Computed values

formula	space group	system	functional	remark	γ_surf [J/m2]
Ga3 Ge2 Y3 Zn1	P6̄2m	(101̄0) surface, 12.2 Å thick layer	LDA	doubtful: it includes the strain energy of another functional's geometry	1.2
germanium dioxide	C2/m	(001) surface, 6.0 Å thick layer	PBEsol	-	0.6
hexagonal magnesium diboride	-	(101̄1) surface, 10.6 Å thick layer	r2SCAN+rVV10	-	2.1
Ba3 Cr1 N3	P6₃/m	(0001) surface, 10.8 Å thick layer	r2SCAN	-	0.6
Cr1 Mo4 W4	Fmmm	(001) surface, 13.2 Å thick layer	HSE06	doubtful: it includes the strain energy of another functional's geometry	3.4
TiNbGe	P4/nmm	(100) surface, 10.8 Å film	vdW-DF3-opt2	doubtful: it includes the strain energy of another functional's geometry	2.4
Bi3 Sb1 Te2	C2/c	(010) surface, 20.9 Å thick layer	r2SCAN	-	0.2
Pd2Ni	I4/mmm	(001) surface, 21.8 Å film	PBEsol	-	1.8
Hf2 N1 Zr1	Cmmm	(100) surface, 9.6 Å thick layer	HSE06	doubtful: it includes the strain energy of another functional's geometry	1.9
scandium monosulfide	P6₃/mmc	(101̄0) surface, 9.2 Å thick layer	PET-OMat-S (machine-learned potential)	-	0.8
IrPtSn4	P4/mmm	(101) surface, 7.4 Å film	PBEsol	-	0.8
Co2 Y2 Zn1	Immm	(100) surface, 8.1 Å thick layer	PET-OMat-S (machine-learned potential)	-	1.2
anticotunnite magnesium silicide	-	(010) surface, 6.3 Å thick layer	HSE06	doubtful: it includes the strain energy of another functional's geometry	1.0
Ga2Al3P5	R3m	(11-20) surface, 5.8 Å film	PET-OMAD-S (machine-learned potential)	-	1.0
Ir1 Pt3	Pm3̄m	(311) surface, 11.7 Å thick layer	PET-OMat-S (machine-learned potential)	-	1.9
RbLiCdS2	C2/m	(010) surface, 6.3 Å film	HISS	doubtful: it includes the strain energy of another functional's geometry	0.5
Co1 Pt2	I4/mmm	(110) surface, 9.6 Å thick layer	HSE06	doubtful: it includes the strain energy of another functional's geometry	2.0
Pd1 Ti1	P4/mmm	(110) surface, 3.9 Å thick layer	HISS	doubtful: it includes the strain energy of another functional's geometry	1.9
Al1 Cu2	P3̄m1	(101̄0) surface, 10.7 Å thick layer	PBEsol	-	1.8
cesium hexafluoroaurate	R3̄	(112̄0) surface, 4.0 Å thick layer	PBEsol	-	0.1
Nb2W3Mo4	P-3m1	(10-10) surface, 7.7 Å film	HISS+SOC	doubtful: it includes the strain energy of another functional's geometry	3.8
Bi1 S1 Te1	C2/m	(010) surface, 8.5 Å thick layer	PBEsol	-	0.4
Bi1 Ca1 I1 O2	Cmcm	(110) surface, 15.7 Å thick layer	PBEsol	-	0.7
Mg1 Ni2 Zr1	Fm3̄m	(110) surface, 6.6 Å thick layer	BEEF-vdW	-	1.5
As2 Ba1 Cu4	R3̄m	(101̄0) surface, 6.0 Å thick layer	WC	doubtful: it includes the strain energy of another functional's geometry	0.9
LuVO₃ perovskite	-	(100) surface, 11.1 Å thick layer	PBEsol	-	1.5
Bi1 Ga1 Hf2 Pt2	I4̄2d	(110) surface, 4.5 Å thick layer	WC	doubtful: it includes the strain energy of another functional's geometry	1.7
rock-salt AgCl	Fm-3m	(001) surface, 10.9 Å film	TPSS	doubtful: it includes the strain energy of another functional's geometry	0.1
Nb3 Pd1 S6	R3̄	(112̄0) surface, 11.6 Å thick layer	r2SCAN+D3(BJ)	-	0.7
Al1 Gd1 Ni1	P6̄2m	(101̄0) surface, 5.9 Å thick layer	SevenNet-0 (machine-learned potential)	-	1.1
Ac2 Cu2 O5	C2/m	(001) surface, 9.8 Å thick layer	HSE06	doubtful: it includes the strain energy of another functional's geometry	1.3
Ag4 Au1	I4/mmm	(001) surface, 10.3 Å thick layer	r2SCAN	-	1.0